Formula & Space group & Functional & Remark & Result \\
\hline
BaSe2 & C2/c & r2SCAN+rVV10 & - & B/G 2.72; longitudinal wave velocity 3.26 km/s; transverse acoustic velocity 1.62 km/s; mean acoustic wave velocity 1.82 km/s; θ$_{D}$ 169 K; theoretical minimum κ$_{L}$ 0.35 W m⁻¹ K⁻¹ \\
B1 La3 O9 Tc1 & P6$_{3}$, no. 173 & r2SCAN meta-GGA & - & E$_{hull}$ 0.0 meV per atom; cohesive energy 6.61 eV per atom; crystal density 6.05 g/cm^3 \\
Ge1 O6 Sb1 Sc1 & P4$_{2}$nm, no. 102 & r2SCAN meta-GGA & - & pressure derivative of the band gap 48.3 meV/GPa; calculated bandgap volume deformation potential α$_{V}$ -10.3 eV; calculated volume deformation potential of the minimum direct band gap -10.3 eV; bulk modulus under hydrostatic loading 212 GPa \\
VNi2Al3 & P4/mmm & r2SCAN meta-GGA & metallic, and in good metals electrons carry most of the heat & κ$_{e}$ at 300 K (Wiedemann–Franz, PBEsol) 46 W m⁻¹ K⁻¹; B/G 1.67; longitudinal wave velocity 6.92 km/s; transverse acoustic velocity 3.99 km/s; mean acoustic wave velocity 4.43 km/s; θ$_{D}$ 565 K; theoretical minimum κ$_{L}$ 1.5 W m⁻¹ K⁻¹ \\
Cu1 Pd2 Zn3 & P4/mmm, no. 123 & r2SCAN meta-GGA & - & CIELAB lightness L* 85; CIELAB a* (+ red, − green) 4; b* coordinate in CIELAB colour space 13; C*$_{ab}$ 14 \\
O6 Rb2 Sr2 U1 & C2/m, no. 12 & r2SCAN meta-GGA & - & atomic volume 20.2 Å³ per atom \\
Ag3 Li2 Np1 S6 & C2/m, no. 12 & r2SCAN meta-GGA & - & size of the spin moment per neptunium atom with spin-orbit interaction included 1.78 μ_B; size of the spin moment per sulfur atom with spin-orbit interaction included 0.15 μ_B \\
LaPtCu4 & P-6m2 & r2SCAN meta-GGA & - & density of electronic states at ε$_{F}$ 0.43 per eV per atom \\